DFT results

crystal, space group, case, method, remark, result
Cd4ZnTe5, R3m, "Te vacancy, site 3a at 0 0 0.15", r²SCAN+rVV10 with HSE06 band edges, further charges may be stable, (0/+2) defect level above the top of the valence band 0.82 eV; (0/+2) defect level below the bottom of the conduction band 0.75 eV; (-1/0) defect level above the top of the valence band 1.56 eV; (-1/0) defect level below the bottom of the conduction band 0.02 eV
α′-Ga2S3, Cc, "Mg substituting for Ga, site 4a at 0 0.07 0", DD-RSH-CAM, further charges may be stable, (-1/0) defect level above the top of the valence band 0.96 eV; (-1/0) defect level below the bottom of the conduction band 2.56 eV